Computed values

Substitutional iridium on the molybdenum site in barium molybdate [C2/c] (site fraction 1/4) was studied in revTPSS, where its net magnetic moment of the simulation cell (spin only) equals 1 Bohr magnetons and its maximum spin magnetic moment on a single atom equals 0.461 Bohr magnetons.
The (0001) surface plane of yttrium trifluoride [P-3c1] (10.4 Å thick) was studied in HISS+SOC, where its electron affinity equals 0.96 eV.